Calculated properties

FeCoNiGa (space group I-4m2), Au substituting for Co, 1 in 8 by SCAN+rVV10 (remark: doubtful: it includes the strain energy of another functional's geometry) -> substitution energy E_sub 0.7 eV